We ran HSE06+D3 on a 2D sheet of monoclinic S$_3$Se$_5$Sn$_3$Ti (space group Pm) (layer number N = 1) (remark: doubtful) and found that its E$_{vac}$ − E$_{CBM}$ is 5.74 eV.
We ran DFT-PBEsol on a 2D sheet of hexagonal STeW (space group P6$_3$mc) (layer number N = 1) (remark: doubtful) and found that its E$_{vac}$ − E$_{CBM}$ is 3.12 eV.
We ran TASK on a 2D sheet of Br$_2$CdO$_2$Sn$_2$ and found that its E$_{vac}$ − E$_{CBM}$ is 2.44 eV.
When the triclinic SScSe (100) surface (space group P$\bar{1}$) (t$_{film}$ = 11.2 Å) is calculated with r2SCAN+SOC (remark: doubtful: the k-mesh, or the interpolation on it, may be too coarse), the E$_{vac}$ − E$_{CBM}$ is 3.96 eV.
When the tetragonal cesium strontium chloride (100) surface (t$_{film}$ = 7.8 Å) is calculated with BLYP, the E$_{vac}$ − E$_{CBM}$ is 1.01 eV.
We ran HSEsol on Sb substituting for P (site 2 of 5) in a sheet of AsP$_5$ (sublattice concentration 1/25) (remark: doubtful) and found that its E$_{vac}$ − E$_{CBM}$ is 3.90 eV.
We ran HSE03 on the (10$\bar{1}$1) surface plane of rhombohedral LaBiO$_3$ (lanthanum bismuth oxide) (space group R$\bar{3}$) (t$_{film}$ = 10.2 Å) and found that its E$_{vac}$ − E$_{CBM}$ is 2.64 eV.
We ran TM on the orthorhombic bismuth phosphate (100) surface (space group Cmcm) (t$_{film}$ = 10.5 Å) and found that its E$_{vac}$ − E$_{CBM}$ is 3.92 eV.